Calculated properties

Calculations on a neutral interstitial C atom (C_i) in ε-cobalt monosilicide (32-atom cell, Co-rich) with DFT (PBEsol) (remark: doubtful) yield a formation energy of 4.5 eV. With r2SCAN meta-GGA, we obtain for a neutral native Ca interstitial (Ca_i) in NbMg14Ca (P-6m2) (48-atom cell, from the pure elements) (remark: doubtful: it includes the strain energy of another functional's geometry) a formation energy of 1.3 eV. Calculations on a B-for-N substitution (BN) in B1 zirconium(III) nitride (1 in 16) with r2SCAN meta-GGA yield a lattice constant a of 4.605 Å, a mean distance from the doped site to its 6 nearest neighbours of 2.301 Å and a change in volume per atom of 1.244 %. With r2SCAN meta-GGA, we obtain for a (010) slab of GaInN2 (Cm) (8.5 Å film) (remark: doubtful: it includes the strain energy of another functional's geometry) a surface energy of 1.6 J/m2. When SnS2 (P-3m1) is measured, the ionisation energy is 6.44 eV (single crystal, 300 K, slight surface contamination, possible band bending, XPS). With DFT-LDA, we obtain for a sheet of 2H-SnS2 (P-3m1) (3 layers) an ionization potential of 6.7 eV. Calculations on AlInPAs (R3m) with HSE06 hybrid DFT yield a theoretical band gap of 1.6 eV. In experiments on bulk Cs2SnCl6 (vacancy-ordered double perovskite, Fm-3m), the band gap is 3.9 eV. Calculations on a (110) slab of vacancy-ordered double perovskite cesium chlorostannate (3.7 Å film) with HSE06@PBE yield a theoretical smallest direct gap of 4.522 eV. With r2SCAN meta-GGA, we obtain for the (010) surface of MgZn3O4 (Cm) (6.5 Å film) an ionization potential of 6.0 eV. Calculations on SiGe (Iba2) with r2SCAN meta-GGA yield a density of states within about 0.4 eV of the Fermi level of 0.105 states/eV per atom. Calculations on a (11-20) slab of Al2GaP3 (P3m1) (9.7 Å film) with revPBE yield an ionization potential of 5.4 eV. With DFT (PBE), we obtain for a (0001) slab of trigonal tellurium (13.9 Å film) (remark: doubtful: it includes the strain energy of another functional's geometry) a surface energy of 0.6 J/m2. With DFT-LDA, we obtain for Fe3Co (Cmmm) a density of states within about 0.2 eV of the Fermi level of 0.937 states/eV per atom, a mean Fermi velocity of 3.048 10⁵ m/s, a spin polarisation near the Fermi level of -9.93 % and a largest spin moment on one atom of 2.416 μB.